Calculated properties

Mo(110), with half a layer of O in threefold hollows (2×1), surface Mo atom (bonded to O and 10 Mo, and to N of the adsorbate; 1.0 Å below the adsorbate-free surface's top heavy atom) beside the adsorbed product of the step SiMe3(NMe2) → SiMe3* + NMe2*, coverage 0.89 per nm²
functional: r²SCAN on r²SCAN+rVV10 geometries
remark: the product may have lower forms
ground-state q_Bader(Mo): 0.64 e
final-state Bader charge of Mo, including the core-hole charge: 0.19 e